Calculated properties

| crystal | symmetry | case | theory | remark | result | measured |
|---|---|---|---|---|---|---|
| Zn2PI | I-42d | - | r2SCAN | - | electronic permittivity by r2SCAN 6.54 | - |
| IrCuBe2 | P4/mmm | - | r2SCAN | - | volume 10.2 Å³ per atom | - |
| Ca₂Ag₂Be₁₅ | No. 166 | - | r2SCAN | - | density 3.28 g/cm³; cohesive energy 3.42 eV/atom; states at Fermi level 0.272 per eV per atom | - |
| SnF₂ | No. 40 | - | r2SCAN | - | formation energy -2.37 eV per atom | SnF2 (C2/c): formation enthalpy = -648.5 kJ/mol (298.15 K) |
| YAlGe | No. 63 | - | PBEsol, Reuss's bound at 300 K | - | Reuss bulk modulus at 300 K by PBEsol 84 GPa | - |
| ThCoIn₅ | No. 123 | - | PBE | - | formation energy -0.21 eV per atom | - |
| Al₂O₃ | No. 36 | - | a calculation of effective masses (r²SCAN on HSE06's structure, without spin-orbit coupling) | - | mean hole mass 4.77 mₑ; density-of-states mass of the electrons 0.46 mₑ; electron mass in the lightest direction 0.43 mₑ; electron mass in the heaviest direction 0.50 mₑ; electrons' distance to the next band at their edge 4.52 eV; density-of-states mass of the holes 10.67 mₑ | - |
| Bi2CI2 | P-3m1 | - | r²SCAN+rVV10 | - | magnetic moment 0.00 μB per atom | - |
| Li₅Ni₃N₃ | No. 189 | - | r²SCAN+rVV10 | - | formation energy -0.41 eV per atom | - |
| SiH₂ | No. 63 | - | HSE06 | - | computed least direct gap 3.94 eV | - |
| SmSBr | P21/c | - | HSE06 | 4f levels left out | computed least direct gap 3.56 eV | - |
| TlCuMnS2 | I-4m2 | - | HSE06 | - | computed least direct gap 2.14 eV; computed band gap with spin-orbit coupling 1.94 eV | - |
| Zr₃GeO₈ | No. 121 | - | r2SCAN | - | hydrostatic piezoelectric coefficient 0.0 pC/N; largest piezoelectric shear coefficient 79.5 pC/N; largest coupling of a shear thickness vibration 43.0 % | - |
| Cs₂ZnInCl₅ | No. 140 | - | r²SCAN+rVV10 | - | magnetic moment 0.00 μB per atom | - |
| LaRu₂Ga₂C | No. 123 | at: A | PBEsol, harmonic | - | lowest optical phonon at Γ (negative if imaginary) by PBEsol 118 cm⁻¹; highest phonon at Γ without the LO shift by PBEsol 492 cm⁻¹; lowest phonon among the waves that double the cell (negative if imaginary) by PBEsol -51 cm⁻¹; most imaginary phonon (negative, or 0 if there is none) by PBEsol -51 cm⁻¹; top of the phonon spectrum by PBEsol 709 cm⁻¹; lowest phonon at A (negative if imaginary) by PBEsol -51 cm⁻¹ | - |
| AgAl₂AsSe₂ | No. 119 | - | r²SCAN+rVV10 | - | formation energy -0.65 eV per atom | - |
| CsRbO | No. 216 | - | r²SCAN+rVV10 | - | formation energy -1.12 eV per atom | - |
| AcBiTe | No. 129 | - | r2SCAN | - | width of the clear window above the lowest plasmon 0.00 eV; width of the hyperbolic range of photon energy 1.56 eV; chroma C* 18; lightness L* 54; redness a* 15; yellowness b* -9 | - |
| CaPd₂Au₃ | No. 191 | - | r2SCAN | - | volume 19.6 Å³ per atom | - |
| LiSr₂Fe₂N₃ | No. 15 | - | r2SCAN | - | hole mass in the heaviest direction 7.70 mₑ; holes' distance to the next band at their edge 1.08 eV; electrons' least distance to the next band, among the states near their edge 0.26 eV; holes' least distance to the next band, among the states near their edge 0.84 eV; distance from the electrons' edge to the other spin's 0.00 eV; distance from the holes' edge to the other spin's 0.00 eV | - |
| ZrSnS₂ | No. 194 | - | PBEsol | - | computed band gap 0.00 eV | - |
| LuRu₂P₂ | No. 139 | - | r2SCAN | - | resistivity at 300 K of a square wire 8 nm wide in r2SCAN 22.8 μΩ cm | - |
| Li2PtSe2 | Cmc21 | - | HSE06 | - | computed band gap 1.53 eV | - |
| KSbCl4 | P2/c | - | HSE06 | - | computed band gap 4.26 eV | - |
| Sr2Al2SnSi | Pmm2 | - | r2SCAN | - | formation energy -0.47 eV per atom | - |
| K₂Se₃ | No. 36 | - | HSE06 with spin-orbit coupling | - | excess of the least direct gap over the band gap by HSE06 with spin-orbit coupling 0.10 eV; narrowing of HSE06's band gap by spin-orbit coupling 0.01 eV | - |
| La₂Y₂OsBr₄ | No. 15 | temperature: 300 | Boltzmann equation in PET-OMat, on a structure that the potential relaxed and DFT didn't | - | mean lattice thermal conductivity at 300 K by the Boltzmann equation in a learned potential 0.45 W/(m K); lattice thermal conductivity in its best direction at 300 K by the Boltzmann equation in a learned potential 0.73 W/(m K); lattice thermal conductivity in its worst direction at 300 K by the Boltzmann equation in a learned potential 0.31 W/(m K); ratio of the best direction's lattice thermal conductivity to the worst's at 300 K by the Boltzmann equation in a learned potential 2.38; mean lattice thermal conductivity with one isotope of each element at 300 K by the Boltzmann equation in a learned potential 0.45 W/(m K); mean width of the phonons, as a share of their frequency, at 300 K by the Boltzmann equation in a learned potential 4.9 % | - |
| YAl₃C₃ | No. 160 | - | r²SCAN+rVV10 | - | magnetic moment 0.00 μB per atom | - |
| NaSn₂N₃ | No. 36 | - | r²SCAN+rVV10 | - | electron effective mass 0.19 electron masses | - |
| Y₃ScGe₃ | No. 161 | - | r2SCAN | - | root-mean-square Fermi velocity 2.63 10⁵ m/s | - |
| Cs₂PbGeBr₆ | No. 11 | - | r²SCAN+rVV10 | - | change of the mean refractive index with pressure 83.69 10⁻³ per GPa; largest stress-optic coefficient 17.49 per TPa; largest acousto-optic figure of merit for longitudinal sound 203.6 10⁻¹⁵ s³/kg; largest Brillouin figure n⁷p²/ρv 1228.5 10⁻⁹ m² s/kg | - |
| VMo₁₁ | No. 71 | wavelength: 633, thickness: 10 | r²SCAN, for the best-conducting or the mean polarisation | - | energy of the lowest plasmon for the best-conducting or the mean polarisation 11.20 eV | - |